Relaxed structures from a DFT study of an O vacancy near the interface of amorphous HfO2 on amorphous Al2O3

They can include metastable forms and reference structures, such as a clean host or a free molecule. Learned potentials proposed many of the starting structures, and made any amorphous part.

A periodic cell (Al104Hf80O315), relaxed in HSE06:
499
Lattice="11 11 0 -11 11 0 0 0 23.3476" pbc="T T T"
Al 3.316 7.17 0.015
Al 3.315 18.17 0.013
O 0.762 15.525 0.15
O 0.762 4.524 0.152
Hf 0.05 6.56 0.244
Hf 0.052 17.561 0.24
Hf 1.195 9.515 0.337
Hf 1.195 20.515 0.34
Hf -6.299 13.298 0.434
Hf 4.7 13.294 0.432
O -1.322 3.073 0.51
O 3.767 5.461 0.523
O -8.589 11.184 0.524
O 2.412 11.184 0.521
O -1.321 14.075 0.509
O 3.765 16.461 0.521
O -3.856 7.269 0.601
O 7.142 7.266 0.607
Hf -2.828 12.844 0.796
Hf 8.173 12.841 0.796
Hf -6.476 9.998 0.963
Hf 4.522 9.997 0.967
O -0.943 8.232 1.148
Hf -2.927 8.949 1.074
Hf 8.075 8.947 1.078
O 1.746 7.62 1.157
O 1.749 18.619 1.153
O -0.939 19.232 1.151
O -6.573 7.826 1.327
O 4.426 7.826 1.33
O -2.405 10.988 1.468
O 8.595 10.985 1.469
O -3.537 4.985 1.58
O -3.534 15.981 1.577
O 1.004 1.954 1.683
O 1.003 12.953 1.679
O -4.677 9.829 1.79
O 6.322 9.828 1.791
Hf -5.653 5.811 1.858
Hf 5.348 5.814 1.862
O -0.82 5.638 2.006
O -6.598 12.145 1.995
O 4.399 12.139 1.994
O 5.058 14.75 1.957
O -5.94 14.753 1.959
O -0.817 16.642 2.007
Hf 0.08 3.783 2.155
Hf 0.08 14.781 2.151
O 0.864 9.882 2.338
O 0.871 20.871 2.344
O -7.578 9.933 2.622
O 3.415 9.929 2.625
O -3.943 12.76 2.606
O 7.055 12.754 2.604
Hf -8.645 11.728 2.75
Hf 2.353 11.727 2.747
O 1.631 4.423 3.078
Hf 2.891 7.991 3.059
Hf -0.348 8.365 3.147
O 1.632 15.416 3.072
Hf 2.899 18.995 3.055
O -2.555 9.034 3.157
O 8.445 9.028 3.161
Hf -0.34 19.347 3.151
Hf -2.569 5.263 3.316
O 3.892 6.268 3.313
Hf -2.565 16.264 3.309
O 3.897 17.27 3.314
Hf -3.601 10.893 3.362
Hf 7.395 10.889 3.364
O -1.456 3.487 3.527
O -4.399 6.459 3.493
O -1.452 14.49 3.531
O -4.391 17.456 3.498
O 1.164 7.218 3.696
Hf -5.7 13.631 3.666
Hf 5.3 13.632 3.665
O 1.181 18.204 3.688
O -7.508 12.827 4.134
O 3.492 12.822 4.133
O -1.583 6.962 4.178
O -1.581 17.956 4.187
O -3.904 3.96 4.33
O -3.897 14.971 4.339
O -9.726 11.852 4.446
O 1.273 11.856 4.444
O -2.028 11.57 4.477
O 8.974 11.566 4.475
Hf 2.629 5.142 4.624
O -6.466 15.233 4.617
O 4.52 15.228 4.615
Hf 2.613 16.158 4.619
Hf -3.532 7.926 4.732
Hf 7.47 7.924 4.737
O -4.629 9.748 4.719
O 6.364 9.736 4.713
O -7.758 8.539 4.929
O 3.24 8.525 4.934
O -0.241 9.164 4.981
Hf 8.396 13.508 5.049
O -0.239 20.157 4.98
O 6.464 12.554 5.148
Hf -2.607 13.515 5.056
O -4.539 12.567 5.152
Hf -0.227 11.112 5.481
Hf 10.772 11.108 5.482
O 1.914 3.506 5.583
Hf -5.281 5.551 5.649
O 1.915 14.514 5.588
Hf -5.26 16.542 5.671
O -3.252 6.039 5.756
O -3.241 17.047 5.784
O -5.229 7.583 5.866
O 5.766 7.57 5.86
O 1.34 6.049 6.045
Hf -6.348 9.279 6.015
Hf 4.653 9.271 6.012
O 1.323 17.06 6.042
O -0.934 5.087 6.139
Hf -0.471 7.175 6.082
O -6.816 11.262 6.088
O 4.185 11.253 6.082
Hf -8.368 12.62 6.095
Hf 2.637 12.622 6.089
Hf -0.487 18.189 6.105
O -0.713 2.075 6.182
O -2.423 8.599 6.225
O 8.575 8.604 6.234
O -0.716 13.076 6.182
O -0.935 16.097 6.168
O 3.812 16.884 6.448
O 3.827 5.849 6.482
O -9.586 11.018 6.826
O 1.413 11.018 6.828
O -2.885 3.167 6.909
O -2.882 14.184 6.914
Hf 0.643 4.12 7.023
O -6.647 13.812 7.001
O 4.348 13.795 7.011
Hf 0.65 15.124 7.032
Hf -5.347 12.235 7.196
Hf 5.657 12.223 7.19
O 0.916 8.2 7.313
O 0.913 19.213 7.313
O -1.098 10.621 7.402
O 9.907 10.624 7.406
O -4.727 4.983 7.519
Hf -2.57 5.105 7.484
O -3.268 11.82 7.504
O 7.733 11.81 7.514
Hf -2.549 16.117 7.513
Hf -3.073 9.831 7.58
Hf 7.939 9.825 7.607
O -4.7 16.013 7.562
Hf 2.545 17.964 7.64
Hf 2.552 6.946 7.657
O -5.111 10.113 7.679
O 5.896 10.097 7.676
O 1.607 2.416 7.838
O -7.294 8.694 7.827
O 3.71 8.677 7.827
O 1.607 13.411 7.838
O -1.408 6.922 7.857
O -1.405 17.942 7.891
Hf -1.571 1.795 8.085
Hf -1.569 12.793 8.078
O -0.928 3.8 8.423
O 1.514 5.32 8.401
Hf 0.64 9.929 8.357
O -0.923 14.787 8.43
O 1.543 16.32 8.39
Hf 0.65 20.944 8.365
Hf -6.124 15.027 8.623
Hf 4.889 15.01 8.64
O -7.118 11.785 8.677
O 3.889 11.756 8.66
O 6.002 13.335 8.937
O -5.001 13.357 8.931
O 4.121 5.89 9.316
O 4.162 16.873 9.327
O -0.006 0.806 9.375
O -2.614 9.232 9.37
O 8.418 9.266 9.408
Hf -6.717 9.918 9.418
Hf 4.295 9.895 9.413
O -0.012 11.798 9.369
O -2.621 5.476 9.534
Hf -8.782 12.646 9.619
Hf 2.249 12.612 9.591
O -2.525 16.502 9.594
O 3.188 3.505 9.691
O -8.871 10.341 9.737
O 2.129 10.323 9.734
O 3.169 14.49 9.692
Hf -1.578 7.325 9.865
O 2.215 7.299 9.914
O -0.013 8.682 9.918
Hf -1.56 18.341 9.919
O 2.25 18.295 9.892
O 0.01 19.668 9.914
O -2.125 2.174 9.997
O 5.798 8.439 10.016
O -5.207 8.458 10.017
O -2.142 13.168 9.994
Hf 2.193 5.229 10.292
Hf 2.233 16.24 10.285
O -5.15 10.94 10.431
O 5.851 10.924 10.422
Hf -1.417 4.052 10.526
Hf -1.434 15.002 10.543
O 0.783 3.804 10.57
O 0.714 14.942 10.598
O -5.38 14.982 10.792
O 5.621 14.961 10.798
Hf -6.444 7.134 10.876
Hf 4.55 7.119 10.879
Hf -5.417 12.889 10.876
Hf 5.616 12.872 10.89
O -0.491 6.047 11.017
Hf -3.752 9.602 11.071
Hf 7.245 9.601 11.083
O -7.373 8.942 11.222
O 3.636 8.932 11.221
O 3.731 12.481 11.245
Hf -0.811 0.847 11.303
Hf 1.523 8.87 11.338
Hf -0.796 11.828 11.298
O -7.297 12.492 11.254
Hf 1.512 19.868 11.351
O -2.627 7.866 11.497
O 1.297 12.505 11.541
O -2.653 18.86 11.503
O 1.277 1.453 11.587
O -2.745 11.266 11.764
O 8.238 11.275 11.776
O -2.757 4.424 12.049
O 3.202 5.957 12.01
O -4.85 6.481 12.022
O 6.136 6.474 12.033
O 3.222 16.956 12.008
O -0.837 2.703 12.114
Al -4.486 4.736 12.061
O 0.003 10.122 12.104
O -0.831 13.676 12.114
O -2.762 15.408 12.06
Al -4.49 15.73 12.072
O -0.014 21.113 12.102
Al 0.865 3.178 12.233
Al 0.851 14.222 12.223
Al -0.333 17.296 12.602
Al -8.27 12.21 12.737
Al 2.733 12.239 12.721
O -4.537 13.069 12.693
O 6.47 13.071 12.714
Al -0.264 6.265 12.772
O 1.105 7.443 12.822
O 1.124 18.431 12.805
Al -3.515 7.317 12.977
O -4.168 9.081 12.997
O 6.82 9.082 13.007
Al -3.536 18.313 12.994
O 0.633 4.772 13.113
O 0.576 15.808 13.095
O -8.878 10.465 13.227
O 2.127 10.489 13.212
Al -2.882 12.322 13.324
Al 8.115 12.318 13.339
O 2.227 2.906 13.368
O 2.211 13.94 13.352
O -1.938 6.323 13.564
Al 2.726 6.611 13.631
O -2.005 17.343 13.587
Al 2.712 17.617 13.618
O -6.758 11.648 13.651
O -1.181 11.721 13.682
O 4.234 11.671 13.66
O 9.825 11.73 13.674
O -4.426 4.584 13.854
Al 0.34 10.672 13.879
O -4.434 15.581 13.861
Al 0.334 21.663 13.874
Al -2.637 4.532 13.972
O -7.473 8.199 13.999
O 3.515 8.205 14.003
Al -2.64 15.544 13.978
Al -5.377 12.543 14.194
Al 5.625 12.544 14.208
O -2.373 2.798 14.297
Al -7.429 10.022 14.267
Al 3.563 10.037 14.264
O -2.376 13.802 14.287
O 4.354 5.869 14.485
O -3.987 11.463 14.517
O 7.011 11.457 14.531
O 4.366 16.867 14.482
Al 1.507 4.086 14.683
O -4.254 7.301 14.739
Al -4.176 9.697 14.663
Al 6.816 9.689 14.676
Al 1.487 15.106 14.675
O 6.714 7.313 14.756
O 0.856 1.194 14.895
Al -0.785 2.107 14.914
O 0.856 12.204 14.885
Al -0.791 13.111 14.908
Al -6.121 7.529 15.016
Al 4.865 7.537 15.025
O 1.934 5.837 15.075
Al -5.631 15.612 15.13
Al 5.378 15.614 15.128
O 1.943 16.839 15.069
O -0.18 9.63 15.21
O -0.19 20.628 15.211
O -5.832 9.498 15.29
O 5.152 9.509 15.294
O -0.188 14.804 15.348
O -0.179 3.801 15.35
O -5.783 13.799 15.39
O 5.221 13.805 15.397
O -2.78 9.17 15.615
O 8.216 9.162 15.617
O -2.585 5.192 15.797
O -7.93 10.818 15.782
O 3.057 10.822 15.781
O -2.592 16.19 15.805
Al -2.801 7.292 15.884
Al -2.801 18.277 15.869
O 2.393 3.196 15.99
Al -8.815 12.347 16.039
Al 2.182 12.357 16.034
O 2.382 14.204 15.981
O -1.03 7.071 16.204
O -1.033 18.067 16.215
Al -1.685 10.41 16.345
Al 9.313 10.401 16.346
O -1.365 12.206 16.317
O 9.632 12.199 16.316
Al -0.766 5.176 16.436
Al -0.768 16.181 16.435
Al 0.043 8.448 16.502
Al 0.041 19.443 16.5
O -6.694 7.346 16.682
O 4.293 7.343 16.688
Al 2.26 6.255 16.812
Al 2.262 17.254 16.803
O -5.167 15.883 16.879
O 5.844 15.886 16.878
Al -6.659 10.313 17.001
Al 4.335 10.314 16.996
O 1.613 18.918 17.149
O 1.611 7.919 17.154
Al -5.498 13.405 17.16
Al 5.502 13.405 17.164
Al -3.374 4.662 17.332
O -5.699 11.731 17.341
O 5.297 11.731 17.339
Al -3.383 15.668 17.336
O 0.718 16.496 17.348
O 0.712 5.5 17.355
O 7.244 13.85 17.366
O -3.758 13.854 17.364
O -3.645 7.163 17.481
O -3.647 18.153 17.477
O -0.657 9.697 17.627
O -2.992 10.976 17.6
O 8.006 10.971 17.601
Al 8.504 12.647 17.558
Al -2.496 12.653 17.557
O -0.656 20.694 17.628
O -8.524 12.552 17.747
O 2.479 12.559 17.741
Al 2.528 3.389 17.781
Al -5.386 7.625 17.805
Al 5.613 7.622 17.803
Al 2.527 14.396 17.772
O -1.419 4.378 17.939
O 3.179 5.175 17.895
O -1.413 15.385 17.945
O 3.185 16.178 17.889
O -5.478 9.342 18.018
O 5.519 9.339 18.011
O -8.045 10.073 18.2
O 2.953 10.075 18.199
Al 4.888 4.987 18.448
O -6.602 14.171 18.41
O 4.401 14.175 18.41
Al 4.893 15.989 18.444
Al 2.11 8.662 18.683
Al -4.137 10.262 18.688
Al 6.858 10.259 18.686
Al 2.111 19.659 18.68
O 1.163 3.545 18.953
Al 0.15 5.046 19.032
O 1.168 14.547 18.951
Al 0.152 16.046 19.026
O -1.871 2.049 19.126
O -3.385 5.128 19.069
O -1.872 13.053 19.125
O -3.387 16.128 19.073
O -5.685 6.588 19.167
O 5.312 6.587 19.167
Al -0.308 10.383 19.228
Al -8.316 11.512 19.246
Al 2.684 11.516 19.241
Al -0.308 21.379 19.228
Al -2.993 6.976 19.264
Al -2.994 17.977 19.262
O -1.273 6.879 19.508
O -3.354 8.871 19.494
O 7.64 8.868 19.491
O -1.276 17.884 19.511
Al -2.184 3.837 19.58
O -10.144 11.635 19.556
O 0.857 11.638 19.551
Al -2.181 14.841 19.581
O 0.671 8.991 19.669
O 0.674 19.989 19.669
O 3.051 7.931 19.947
O 3.053 18.93 19.945
O 1.116 6.256 19.964
O 1.117 17.257 19.958
O -4.296 11.434 20.088
O 6.702 11.432 20.086
Al 1.003 2.308 20.201
Al 1.004 13.311 20.199
O -8.246 12.998 20.282
O 2.755 12.998 20.28
O -5.652 15.446 20.262
O 5.351 15.447 20.262
O -1.55 10.789 20.383
O 9.449 10.783 20.384
Al -7.026 14.222 20.385
Al 3.976 14.223 20.381
O -0.738 4.222 20.546
Al 0.004 7.558 20.453
O -7.216 10.653 20.531
O 3.782 10.653 20.53
Al -2.736 12.285 20.522
Al 8.263 12.28 20.522
O -0.734 15.224 20.546
Al 0.004 18.557 20.452
Al 2.69 6.321 20.78
O -3.167 14.043 20.85
O 7.831 14.039 20.848
Al 2.69 17.321 20.776
Al -5.274 6.101 20.972
Al 5.726 6.101 20.971
O -3.738 6.997 20.987
O -3.739 17.997 20.988
O 2.985 4.545 21.12
Al -7.018 8.9 21.137
Al 3.981 8.901 21.137
O 2.986 15.545 21.118
Al -3.751 8.734 21.201
Al 7.248 8.734 21.2
Al -5.716 11.319 21.247
Al 5.283 11.318 21.247
O -5.931 13.258 21.416
O 5.068 13.258 21.416
O -5.335 9.388 21.534
O 5.664 9.387 21.532
Al -4.613 14.501 21.633
Al 6.387 14.5 21.634
O -6.673 6.979 21.709
O 4.326 6.978 21.709
O 0.493 2.425 21.914
O 0.494 13.426 21.912
Al -1.457 10.64 22.127
Al 9.542 10.636 22.129
O 0.068 8.085 22.163
O 0.066 19.085 22.162
O -2.519 12.025 22.3
O 8.48 12.021 22.3
Al -0.618 3.878 22.355
O -4.594 5.109 22.393
O 1.946 6.359 22.428
O -2.613 9.325 22.426
O 8.386 9.322 22.428
Al -0.617 14.879 22.354
O -4.595 16.11 22.392
O 1.946 17.359 22.424
O -1.552 5.54 22.724
O -1.552 16.541 22.724
O -7.87 8.982 22.779
O 3.13 8.981 22.781
Al 2.514 4.582 22.895
O -10.928 10.955 22.885
O 0.074 10.956 22.881
Al 2.514 15.581 22.892
O -5.829 11.408 23.025
O 5.17 11.405 23.024
O -8.163 13.822 23.231
O 2.837 13.821 23.23
Al 1.36 1.581 23.289
Al -3.22 5.735 23.326
Al 1.36 12.58 23.286
O -4.375 13.738 23.292
O 6.625 13.735 23.292
Al -3.221 16.736 23.323
